Calculated properties

Within DFT (PBEsol), the Mn impurity on the (111) surface of cubic Cu in Fm-3m (substitutional Mn on a first-layer Cu site at the base of the {100}-microfaceted (A) step of unreconstructed (557), terrace width 12.4 Å, Mn spacing 7.6 Å along the step) (remark: converged only to about 0.04 eV) is found to have a change in work function (Φ − Φ_clean) of 0.07 eV.